Calculated properties

[HSEsol] Ag₃Se₄Cl (R3m, No. 160): ε_inf = 6.16, lowest Γ-point optical vibrational wavenumber = 24 cm-1, highest zone-centre phonon wavenumber with the longitudinal-optical (LO) correction = 272 cm-1
[r2SCAN] TiNbO4 (Cmmm): photon-energy span of the optically clear window above the lowest-lying plasmon mode = 2.04 eV, width of the photon-energy range with indefinite permittivity = 0.09 eV, chroma = 18, lightness L* = 35, CIE a* = -3, b* (yellowness/blueness) = -18
[DEVSIM, from AMSET on HSE06's bands] rh-In₂O₃, carriers: holes, level: amset-hse06, length: 16, thickness: 5, oxide: 1, gates: 2, supply: 0.7, off: -8: on-state current of the p-type transistor = 243 μA/μm
[r2SCAN] Pt₈Mg (I4/mmm, No. 139): B_0 = 243 GPa